Al7P2As3N2 (R3m); MS0 (remark: doubtful: it includes the strain energy of another functional's geometry); formation energy -0.6 eV per atom
hexagonal TiPt<sub>7</sub> (P-6m2); vdW-DF2 (remark: doubtful: it includes the strain energy of another functional's geometry); formation energy -0.2 eV per atom
trigonal CsPdAu<sub>3</sub>C<sub>6</sub>N<sub>6</sub> (P312); PBEsol; formation energy 0.4 eV per atom
MgPt5Sn (P4/mmm); PBEsol; formation energy -0.5 eV per atom
triclinic C<sub>6</sub>H<sub>4</sub>F<sub>4</sub>I<sub>2</sub>N<sub>2</sub> (P-1); LDA (remark: doubtful: it includes the strain energy of another functional's geometry); formation energy -0.5 eV per atom
Cd2Hg2STe3 (P3m1); r²SCAN; formation energy -0.4 eV per atom
orthorhombic Mn<sub>3</sub>Al<sub>3</sub>SiGe<sub>2</sub> (Amm2); HSE06; formation energy 0.3 eV per atom
MgCo6As4 (P-6m2); PBEsol (remark: doubtful); formation energy -0.4 eV per atom
tetragonal NaAgGa<sub>2</sub>Te<sub>4</sub> (I-42m); PBEsol; formation energy -0.3 eV per atom
cubic WMg<sub>6</sub> (Fm-3m); LDA; formation energy 0.3 eV per atom
Rb2Zn3Cd5P2As4 (Fmm2); PBEsol; formation energy -0.2 eV per atom
orthorhombic ordered PbSnSe<sub>1.5</sub>Te<sub>0.5</sub> (Amm2); LDA (remark: doubtful: it includes the strain energy of another functional's geometry); formation energy -0.4 eV per atom
tetragonal ZrLiGe (I4/mmm); HSE06 (remark: doubtful: it includes the strain energy of another functional's geometry); formation energy -0.7 eV per atom
tetragonal Mg<sub>2</sub>Cu (P4/mmm); WC; formation energy 0.0 eV per atom [expt.: Mg2Cu (Fddd): formation enthalpy -28.8 kJ/mol, or -0.0995 eV/atom (298 K)]
orthorhombic Cu<sub>3</sub>TlS<sub>6</sub> (Cmmm); MACE-MPA-0 (machine-learned potential); formation energy 0.0 eV per atom
rhombohedral BaCdS<sub>2</sub>O<sub>8</sub> (R-3); r²SCAN; formation energy -2.0 eV per atom
AsS2 (P21); r2SCAN+D3(BJ); formation energy -0.2 eV per atom
Mg2SnTe4 (I-42m); PBEsol; formation energy -0.5 eV per atom
tetragonal Li<sub>2</sub>SrAsP (I4mm); PBEsol; formation energy -0.8 eV per atom
hexagonal Ni<sub>8</sub>PdAu<sub>3</sub> (P-6m2); PBEsol; formation energy 0.2 eV per atom
monoclinic ordered Mg<sub>0.5</sub>Hg<sub>0.5</sub>MnS<sub>0.5</sub>Te<sub>1.5</sub> (Pm); LDA (remark: not the ground state; doubtful: it includes the strain energy of another functional's geometry); formation energy -0.1 eV per atom
Si4Se5S (C2/m); LDA (remark: doubtful: it includes the strain energy of another functional's geometry); formation energy -0.2 eV per atom
NiRhCu3 (Imm2); HSE06 (remark: doubtful: it includes the strain energy of another functional's geometry); formation energy 0.1 eV per atom
tetragonal CdSn<sub>2</sub>Se<sub>3</sub> (I4/mmm); LDA; formation energy -0.4 eV per atom